DFT results

SnRbCsCl6 in F-43m / GGA-PBE / formation energy -1.54 eV/atom
ordered Sb2Se1.25S0.25Te1.5 in P1 / LDA (remark: doubtful: it includes the strain energy of another functional's geometry) / formation energy -0.14 eV/atom
KNaLa2Sn4O12 in Pmm2 / GGA-PBE / formation energy -2.09 eV/atom
Ca2NI in R-3m / r²SCAN (remark: doubtful: it includes the strain energy of another functional's geometry) / formation energy -1.44 eV/atom